DFT results

the reaction Rh(acac)(cod)* → Rh(CH3C(O)CHC(CH2)O)(cod)* + H* on Rh(211) precovered with 7.9 O per nm² (1.78 nm² cell, acac: acetylacetonate, cod: 1,5-cyclooctadiene) was studied in r2SCAN+rVV10//rev-vdW-DF2 (remark: the same calculation in rev-vdW-DF2 missed its lab check on clean surfaces' barriers; the surface itself rearranges; the slab's lower magnetic state isn't used), where its activation barrier from the adsorbed reactant equals 1.46 eV.
The point defect C_O in bixbyite Dy2O3 was studied in DFT (r2SCAN), where its distance from the C atom to its nearest neighbour, O (charge +6) equals 1.39 Å and its displacement of the C atom from the lattice site (charge +6) equals 2.66 Å.
substitutional carbon on the silicon site in the vicinity of the polar-face 4H-SiC/SiO2 interface (4H-SiC(000-1)/a-SiO2, C face, interface 2, 2.3 Å into a-SiO2, site coordinated by 4 O) was studied in TASK (remark: one site in one model; includes a wider rearrangement of the stack; involves a charge that breaks a bond of the interface's own; not converged with the cell's size; the same calculation in HSE06 missed its lab check), where its transition level above valence band of 4H-SiC (0/-2) equals 1.83 eV.
Within DD-PBE0 on HSE06 geometries, La on Hf's site next to Mg on Hf's site in HfZrO4 (Pc) (polar orthorhombic phase, Hf and Zr in alternate (001) planes, charge 0, spin 1/2, about C1 symmetry, nucleus: Hf with 8 O at 2.04 to 2.58 Å, 2.58 Å from the atom with the most spin) (remark: a lower, rearranged state exists) is found to have a net spin on the atom (in its Voronoi cell) of -0.009 electrons.